At the r2SCAN level, Zr3Rh (space group P4/mmm) shows a unscreened plasma energy of free electrons of 4.25 eV, a least unscreened plasma energy over polarisations of 3.98 eV, a lowest plasmon of 10.50 eV, a plasmonic quality −ε1/ε2 at 633 nm of 0.36, a sunlight absorbed by an opaque piece of 36 % and a daylight through a 10 nm film of 21 %.